wurtzite gallium(III) nitride, P_N-N_i, charge +1, atom: P with 2 N at 1.74 to 1.78 Å and 4 Ga at 2.11 to 2.67 Å, part of the defect by r²SCAN -> Bader charge of P (ground state) 0.91 e